DFT results

Task: estimate the r2SCAN+rVV10 result for a surface Si atom (bonded to 3 Si, and to Si of the adsorbate; 0.2 Å below the adsorbate-free surface's top heavy atom) beside reacted SiMe3(OH) (split into C3H9Si (on Si) and OH (on Si)) on bare Si(100) in the p(2×2) buckled-dimer reconstruction (surface coverage 0.85 nm⁻²) (remark: other products may be lower).
Answer: shortest Si–Si bond length 2.36 Å, longest Si–Si bond 2.41 Å and Si–Si(adsorbate) bond length 2.35 Å

Q: What does r2SCAN+rVV10 give for a surface Si atom (bonded to 2 Si and 4 Ti, and to S of the adsorbate; 0.1 Å above the adsorbate-free surface's top heavy atom) beside reacted H2S (split into SH (on Si and Ti) and H (on Si and Ti)) on TiSi2(001) (Strukturbericht C54, clean surface) (surface coverage 0.64 nm⁻²) (remark: the thin slab distorts; the surface is metastable, as it has a lower form; other products may be lower)?
A: The shortest Si–Si bond length is 2.54 Å, the longest Si–Si bond is 2.55 Å, the Si-Ti bond length (min) is 2.61 Å, the length of the longest silicon–titanium bond is 2.95 Å and the interatomic distance of the Si-S bond (substrate to adsorbate) is 2.34 Å.